{"compound": "trigonal PdAu2Sn", "space_group": "P3m1, No. 156", "system": "at 8 GPa", "method": "r²SCAN", "electronic density of states near the Fermi level (within about 0.2 eV) [states/eV per atom]": 0.293}